DFT results

## Pb4CdS3Se2 (space group I4/mmm, No. 139), uniaxially strained by -1.2% along [001]
DFT-HSE06 results
mean transverse strain: 0.112 %

## Mg6TiO8 (space group Fm-3m, No. 225)
DFT-PBEsol results
remark: doubtful
mean electron mass: 2.73 m_e

## Hf2Fe7 (space group C2/m), +2.25% shear strain between [100] and [010]
DFT-r2SCAN results
density of states within about 0.2 eV of the Fermi level: 0.552 states/eV per atom
spin polarisation near the Fermi level: -16.18 %
largest spin moment on one atom: 2.643 μB
energy relative to the unstrained cell: 1.886 meV/atom
shear stress: 1.960 GPa

## ZrAgGe (space group P4/nmm)
DFT-r2SCAN results
volume: 18.4 Å³/atom